crystal & space group & theory & result & measured \\
\hline
tetragonal CaSiN2 (calcium silicon nitride) & No. 122 & r2SCAN & refractive indices for light polarised (across c) 2.165; refractive indices for light polarised (along c) 2.134 & - \\
orthorhombic ordered In0.5Ga0.5PS4 & No. 16 & r2SCAN & refractive indices for light polarised (along a) 2.066; refractive indices for light polarised (along b) 2.042; refractive indices for light polarised (along c) 1.928 & - \\
rhombohedral CaLaAsTe & No. 160 & r2SCAN and r2SCAN+rVV10 & refractive indices for light polarised (across c) 2.974; refractive indices for light polarised (along c) 2.850 & - \\
tetragonal AgInGeS4 & No. 82 & r2SCAN and r2SCAN+rVV10 & refractive indices for light polarised (across c) 2.399; refractive indices for light polarised (along c) 2.398 & - \\
BiSiF7 & P21 & r2SCAN & refractive indices for light polarised (at θ = 51° from z and φ = 180° from x) 1.549; refractive indices for light polarised (along b) 1.551; refractive indices for light polarised (at θ = 39° from z and φ = 0° from x) 1.565 & - \\
trigonal Tl3V5O14 & No. 157 & r2SCAN & refractive indices for light polarised (across c) 2.335; refractive indices for light polarised (along c) 1.994 & - \\
orthorhombic SnO (stannous oxide) & No. 31 & r2SCAN & refractive indices for light polarised (along a) 2.728; refractive indices for light polarised (along b) 2.434; refractive indices for light polarised (along c) 2.371 & SnO (P4/nmm): refractive index 2.78 (at 589 nm) \\
YInTe3 & Ama2 & r2SCAN and r2SCAN+rVV10 & refractive indices for light polarised (along a) 2.852; refractive indices for light polarised (along b) 2.473; refractive indices for light polarised (along c) 2.939 & - \\